First-principles data

At the HSE06 ΔSCF on r2SCAN+rVV10 geometries level, a Sn atom (in C9H27N3Sn; bonded to 3 N and C, and to O of the surface) of reacted Sn(iPr)(NMe2)3 (turned into C9H27N3Sn (with H2 from the slab, on O)) on α-cristobalite SiO2(101) with 4.9 single silanols per nm² (coverage 0.61 per nm²) (remark: not checked against measurements; other products may be lower) shows a core-level Sn 3d5/2 binding-energy shift (relative to Sn bonded to 3 N and C in gaseous Sn(iPr)(NMe2)3) of 1.43 eV.